Q: What does r²SCAN give for a Si dangling bond (Si_3≡Si•) with added H near the HfSiO4/Si(001) interface (0.6 Å into the Si from interface 2, the lower (001) face of Si against HfSiO4) (remark: one site in one model; this method missed its lab check)?
A: The Si–H separation at charge state 0 is 1.489 angstrom, the Si-H stretch harmonic vibrational frequency in the 0 charge state is 2184 cm^-1, the anharmonic Si-H stretch wavenumber, charge state 0 is 2116 cm^-1, the harmonic Si-D stretch wavenumber at charge state 0 is 1571 cm^-1 and the anharmonic Si-D stretching frequency, charge state 0 is 1536 cm^-1.

Task: estimate the r2SCAN+rVV10 result for the V_O + 2H defect close to the a-SiO2/1L-MoS2 interface (1.8 Å into the amorphous SiO2 from interface 1) (remark: one site in one model; this method missed its lab check).
Answer: Si–H separation at charge state 0 1.469 angstrom, Si-H stretch harmonic vibrational frequency in the 0 charge state 2290 cm^-1, anharmonic Si-H stretch wavenumber, charge state 0 2224 cm^-1, harmonic Si-D stretch wavenumber at charge state 0 1648 cm^-1 and anharmonic Si-D stretching frequency, charge state 0 1613 cm^-1

Q: What does r²SCAN give for substitutional N on the Si site with added H near the Si3N4/Si(001) interface (4.3 Å into the Si from interface 1) (remark: one site in one model; the passivant doesn't stay bonded at the defect; this method missed its lab check)?
A: The Si–H separation at charge state 0 is 1.484 angstrom, the Si-H stretch harmonic vibrational frequency in the 0 charge state is 2211 cm^-1, the anharmonic Si-H stretch wavenumber, charge state 0 is 2130 cm^-1, the harmonic Si-D stretch wavenumber at charge state 0 is 1591 cm^-1 and the anharmonic Si-D stretching frequency, charge state 0 is 1550 cm^-1.